Simulation summary

| crystal | space group | case | theory | surface energy per unit area [J/m^2] |
|---|---|---|---|---|
| Sc6O5N | P-3m1 | (0001) facet | r2SCAN | 1.10 |